DFT results

V3P (Pm-3n, no. 223), Se incorporated on the P sublattice, sublattice concentration 1/8 by GAM → density of electronic states g(E) within roughly 0.4 eV on either side of the Fermi level 0.693 states/eV per atom